{"compound": "As2Se3 (arsenic selenide)", "space_group": "C2/m", "system": "Zn at an interstitial site", "method": "r2SCAN+rVV10", "Bader charge of the Zn atom in charge state +2 [e]": 0.86, "Bader charge of the Zn atom in charge state 0 [e]": 0.70}
{"compound": "amorphous Si3N4, surface groups: 4.3 NH2/nm² + 4.3 NH/nm²", "system": "reaction N-H* + MoCl5 → N-MoCl4* + HCl at a full inhibitor layer of 1,2,4-triazole (bound by triazole + NH2* → C2H2N3* + NH3; 3.4 per nm²), 1.16 nm² supercell", "method": "r2SCAN+rVV10", "remark": "not checked against measurements; its edge-sharing tetrahedra may be unusually reactive; one patch of a glass that a learned potential made; the slab has a lower form", "transition-state energy referenced to the reactants at infinite separation [eV]": 1.43, "transition-state energy relative to the adsorbed state [eV]": 2.95, "change in transition-state energy on inhibition, inhibited minus uninhibited, most favourable site on each surface [eV]": 2.42, "ΔE_rxn (separated reactants → adsorbed products) [eV]": 0.37, "ΔE, separated reactants → separated products [eV]": 0.13}